r2SCAN meta-GGA gives Chevrel-phase PbMo6S8 a ρλ product along the least favorable axis of 102 ×10⁻¹⁶ Ω m². r2SCAN meta-GGA gives Ba8Au4Zn intermetallic (No. 12) a ρλ product along the least favorable axis of 61.9 ×10⁻¹⁶ Ω m² and a current spin polarization of 3 %. r2SCAN meta-GGA gives yttrium gallium germanide (Y2GaGe) (No. 11) a ρλ product along the least favorable axis of 144 ×10⁻¹⁶ Ω m². r2SCAN meta-GGA gives zirconium tantalum carbide (Zr4TaC4) (No. 87) a ρλ product along the least favorable axis of 19.1 ×10⁻¹⁶ Ω m². r2SCAN meta-GGA gives La5GaGe2 (I4/mcm) a ρλ product along the least favorable axis of 65.3 ×10⁻¹⁶ Ω m². r2SCAN meta-GGA gives strontium gold phosphide (Sr8Au2P) (No. 2) a ρλ product along the least favorable axis of 125 ×10⁻¹⁶ Ω m². r2SCAN meta-GGA gives lanthanum vanadium nitride (La2VN3) (No. 15) a ρλ product along the least favorable axis of 108 ×10⁻¹⁶ Ω m². r2SCAN meta-GGA gives NiPt3 intermetallic (No. 187) a ρλ product along the least favorable axis of 14.4 ×10⁻¹⁶ Ω m² and a current spin polarization of 15 %.